DFT results

formula; theory; remark; permeation barrier across the sheet, referenced to the landing site [eV]
one Mo atom on free-standing pristine graphene, at 2% biaxial tension; HSE06+rVV10 on r²SCAN+rVV10 geometries; "not checked against measurements; assumes that the spin changes freely"; 6.69